Calculated properties

With DFT-r2SCAN, we obtain for Sr3In4Ga2As6 (C2/c) a crystallographic density Dx of 5.35 g/cm^3, an E_compound − E_competing phases of 12 meV/atom, a cohesive energy Ec of 3.31 eV/atom and a N(EF) of 0.00 per eV per atom.

Calculations on Dy3ZrNi4B16 (I-4m2) with DFT-r2SCAN yield a crystallographic density Dx of 6.97 g/cm^3, an E_compound − E_competing phases of 33 meV/atom and a N(EF) of 0.32 per eV per atom.